DFT results

Calculations on an O atom (neighbours Zn at 1.92 Å (which has 4 O), Zn at 1.93 Å (4 O), Zn at 1.95 Å (4 O), Zn at 1.99 Å (4 O)) in amorphous In-Zn oxide (In:Zn = 2:1) (defect-free, quenched sample 3, 1 eV broadening, energy scale calibrated to ZnO's measured peak) with LAK with a full core hole on r²SCAN geometries (remark: such values missed their lab check; a learned potential made the glass) yield an O K-edge XANES onset energy at σ = 0.25 Mb of 532.61 eV, a center of mass of the O K-edge XAS spectrum between 528 and 548 eV of 538.59 eV and an O K-edge NEXAFS peak energy (sole peak) of 535.5 eV.
With r²SCAN with a full core hole, we obtain for an O atom (neighbours Ga at 1.89 Å (which has 5 O), Zn at 2.02 Å (4 O), In at 2.04 Å (5 O)) in reduced-density amorphous InGaZnO4 (ρ = 5.53 g cm⁻³) (quenched, defect-free, sample ID 7, 1 eV broadening applied, energy calibrant: measured ZnO peak) (remark: such values missed their lab check; a learned potential made the glass) an O K-edge XANES onset energy at σ = 0.25 Mb of 531.72 eV, a center of mass of the O K-edge XAS spectrum between 528 and 548 eV of 538.53 eV, a 1st peak energy in O K-XANES (of 2 peaks) of 533.7 eV and an energy of the 2nd of 2 maxima in the oxygen K-edge X-ray absorption spectrum of 539.6 eV.
Calculations on an O atom (of a hydroxyl; neighbours Ga at 1.84 Å (which has 4 O), Zn at 2.05 Å (4 O); H at 0.981 Å; 0.98 Å from the defect) at interstitial H (charge +1; as a hydroxyl; nearest metals Ga at 2.4 Å, Zn at 2.5 Å, Ga at 3.1 Å, Ga at 3.2 Å and Ga at 3.3 Å) in amorphous 1:4:1 indium-gallium-zinc oxide (1 eV broadening, energies calibrated against the measured ZnO peak) with LAK with a full core hole on r²SCAN geometries (remark: such values missed their lab check; a learned potential made the glass; includes a lasting rearrangement of the glass) yield an O K-edge XANES onset energy at σ = 0.25 Mb of 533.91 eV, a center of mass of the O K-edge XAS spectrum between 528 and 548 eV of 539.37 eV, a 1st peak energy in O K-XANES (of 2 peaks) of 537.1 eV and an energy of the 2nd of 2 maxima in the oxygen K-edge X-ray absorption spectrum of 545.7 eV.
Calculations on an O atom (of a hydroxyl; neighbours Zn at 2.02 Å (which has 4 O), Zn at 2.06 Å (5 O), Zn at 2.06 Å (4 O); H at 0.975 Å; 0.97 Å from the defect) at interstitial H (charge +1; as a hydroxyl; nearest metals Zn at 2.4 Å, Zn at 2.4 Å, Zn at 2.5 Å, Zn at 2.6 Å and Zn at 2.8 Å) in amorphous Ga-Zn oxide (Ga:Zn = 1:5) (1 eV broadening, energy scale calibrated to ZnO's measured peak) with LAK with a full core hole on r²SCAN geometries (remark: such values missed their lab check; a learned potential made the glass; includes a lasting rearrangement of the glass) yield an O K-edge XANES onset energy at σ = 0.25 Mb of 533.78 eV, a center of mass of the O K-edge XAS spectrum between 528 and 548 eV of 539.30 eV, a 1st peak energy in O K-XANES (of 3 peaks) of 536.1 eV, an energy of the 2nd of 3 maxima in the oxygen K-edge X-ray absorption spectrum of 538.5 eV and an energy of the 3rd of 3 peaks in the O K-edge XAS spectrum of 544.3 eV.